Calculations on a (001)-oriented surface of Mn₂Ni₄Zn₃ (space group C2/m) (film thickness 14.7 Å) with DFT (PBEsol) yield a vacuum work function of 4.36 eV. With hybrid DFT (HSE06), we obtain for a (010)-oriented surface of ScAu₅ (space group C2/m) (film thickness 4.1 Å) a vacuum work function of 4.64 eV. With DFT (PBEsol), we obtain for a (100)-oriented surface of zircon-type praseodymium chromate(V) (film thickness 3.6 Å) a vacuum work function of 4.23 eV. Calculations on a (110) surface slab of PtPdCu₂ (approximately 8 Å thick, with Au on the outermost Cu sites) with DFT-LDA yield a vacuum work function of 5.77 eV. With DFT (PBEsol), we obtain for the (100) surface of YRuSi (space group P4/nmm) (18.7 Å film) a vacuum work function of 3.81 eV. Calculations on the (11-20) surface of V2RhC (space group P63/mmc) (4.2 Å film) with DFT (r2SCAN) yield a vacuum work function of 4.11 eV. Calculations on a (10-10)-oriented surface of Mn₃Ni (space group P6₃/mmc) (film thickness 12.8 Å) with DFT (PBEsol) yield a vacuum work function of 4.90 eV. With DFT (PBEsol), we obtain for a (010)-oriented surface of ordered W₀.₅Mo₀.₅Ge₂ (space group Cmmm) (film thickness 8.2 Å) a vacuum work function of 4.43 eV. Calculations on Ti substituting for Bi (Ti_Bi) in a sheet of SrBiSe₂F (1 in every 4 substituted) with DFT (r2SCAN) (remark: doubtful) yield a vacuum work function of 4.46 eV. Calculations on a (100)-oriented surface of ordered CdSe₀.₅Te₀.₅ (space group P4/nmm) (film thickness 6.3 Å) with DFT (r2SCAN) yield a vacuum work function of 4.91 eV. With DFT (r2SCAN), we obtain for the (010) surface of PtSeTe (space group C2/m) (6.0 Å film) a vacuum work function of 5.28 eV. Calculations on a (110)-oriented surface of RuNiCuAl₂ (space group I4mm) (film thickness 8.4 Å) with TM yield a vacuum work function of 4.85 eV. Calculations on a (100) surface slab of RuIn₃ (approximately 10 Å thick, with Al on the outermost In sites) with DFT (PBEsol) yield a vacuum work function of 4.34 eV. With r2SCAN+SOC, we obtain for a (010)-oriented surface of Ir₅Pt (space group Cmmm) (film thickness 11.6 Å) a vacuum work function of 5.62 eV. With SCAN+rVV10, we obtain for a (110) surface slab of Pd₈In (approximately 12 Å thick, {100} in cubic notation) a vacuum work function of 5.09 eV. Calculations on a (100)-oriented surface of CaNi₂In₂ (space group I4/mmm) (film thickness 6.5 Å) with hybrid DFT (HSE06) yield a vacuum work function of 3.98 eV. With SCAN+rVV10, we obtain for a (10-10)-oriented surface of CaPd₂Sn (space group P6₃/mmc) (film thickness 11.8 Å) a vacuum work function of 3.58 eV. Calculations on a (101) surface slab of NbIr (approximately 9 Å thick, with V on the outermost Nb sites) with PBEsol+SOC yield a vacuum work function of 4.73 eV. Calculations on a (010)-oriented surface of BaPdIn (space group C2/m) (film thickness 9.5 Å) with DFT (PBEsol) yield a vacuum work function of 3.17 eV. Calculations on a (010) surface slab of Ni₂GaP (slab thickness of about 8 Å, surface indexed in the ordered cell) with DFT-LDA yield a vacuum work function of 5.01 eV. With DFT (PBEsol), we obtain for a (110)-oriented surface of Ti₃Co₂Cu (space group P4/mmm) (film thickness 4.2 Å) a vacuum work function of 4.16 eV. With MS-B86bl, we obtain for a (001) surface slab of cobalt diselenide (approximately 10 Å thick, with Te on the outermost Se sites) a vacuum work function of 4.91 eV. With HSEsol, we obtain for a (100)-oriented surface of Ni₆GeTe₂ (space group I4mm) (film thickness 7.4 Å) a vacuum work function of 4.71 eV. With HISS, we obtain for a (100)-oriented surface of ZrIn₂Al (space group I4/mmm) (film thickness 10.3 Å) a vacuum work function of 4.28 eV. With DFT (PBEsol), we obtain for a (100)-oriented surface of Mg₈In₃ (space group C2/m) (film thickness 9.6 Å) a vacuum work function of 3.71 eV. Calculations on a (100)-oriented surface of Pd₈AgZn₂ (space group C2/m) (film thickness 13.1 Å) with DFT (r2SCAN) yield a vacuum work function of 4.71 eV. With DFT (PBEsol), we obtain for a (100)-oriented surface of BaAuIn₂Ge (space group I4mm) (film thickness 4.7 Å) a vacuum work function of 3.68 eV. With HSEsol, we obtain for a (110) surface slab of Ta₅W₄Ru (approximately 9 Å thick, with Co on the outermost Ru sites) a vacuum work function of 4.93 eV. With OFR2, we obtain for a (110) film of Zr3RhN (about 9 Å thick (on the ordered crystal's own axes)) a vacuum work function of 3.27 eV. With hybrid DFT (HSE06), we obtain for a (010) surface slab of Ag₅Cu (film thickness ca. 8 Å, Miller–Bravais indices {11-20} in the underlying hexagonal lattice) a vacuum work function of 4.03 eV. With optB88-vdW, we obtain for a (100)-oriented surface of LaAu₂GaSn (space group P4/nmm) (film thickness 9.1 Å) a vacuum work function of 3.97 eV. Calculations on a (110) surface slab of PtAg (approximately 8 Å thick, {100} in cubic notation, with cadmium replacing the outermost silver) with BEEF-vdW (remark: doubtful) yield a vacuum work function of 4.84 eV.